Calculated properties

reaction Rh(acac)(cod)* + O* → Rh(CH3C(O)CHC(CH2)O)(cod)* + OH* on Rh(111), acac: acetylacetonate, cod: 1,5-cyclooctadiene by r²SCAN+rVV10//rev-vdW-DF2 (remark: this method puts whole depositions too far uphill; the slab's lower magnetic state isn't used) → surface reaction energy ΔE, each adsorbate in its own cell -0.15 eV
Si(100)-(2×1), with one F on each dimer atom, one impact of a neutral 15 eV Ar atom, incident along the normal, aimed at a point 0.1 Å from the highest Si atom, on a line that passes 0.59 Å from F 1.5 Å above the top and 0.10 Å from Si at the top, slab at 0 K, depths below the host's highest atom, negative above it by r²SCAN molecular dynamics (remark: one trajectory, not a mean) → projectile's kinetic energy 59.1 fs into the simulation 1.49 eV, projectile's kinetic energy 99.9 fs into the simulation 0.22 eV, projectile's kinetic energy 142.4 fs into the simulation 0.41 eV, projectile's kinetic energy 184.4 fs into the simulation 0.57 eV, projectile's kinetic energy 253.4 fs into the simulation 0.76 eV, projectile's kinetic energy 286.4 fs into the simulation 0.75 eV